Simulation summary

Within CCSD(T)//ωB97X-D3(BJ), the electron-induced loss of a singly charged chlorine cation from gas-phase Al(GeH$_3$)Cl$_2$ leaving neutral Al(GeH$_3$)Cl and 2 free electrons (remark: not checked against measurements) is found to have a thermochemical threshold at 0 K of 17.90 eV.

Within r2SCAN-D4//ωB97X-D3(BJ), the gas-phase dissociative electron attachment e⁻ + 4-NCC6H4NH2 → C6H6N (SMILES Nc1cc[c]cc1) + CN⁻ (parent molecule: 4-aminobenzonitrile) (remark: not checked against measurements) is found to have a thermochemical threshold at 0 K of 2.00 eV.